DFT results

| formula | symmetry | theory | formation energy [eV/atom] |
|---|---|---|---|
| La4InSnSi4 | P4/m | SevenNet-0 (machine-learned potential) | -0.7 |